crystal	symmetry	case	method	net magnetic moment μ [μB/atom]
V2CO2	I-4m2	sheet, 1 layer	PBE+D3(BJ)	0.16
CoCu	P-6m2, no. 187	(11-20) face, film thickness 4.9 Å	DFT (PBEsol)	0.86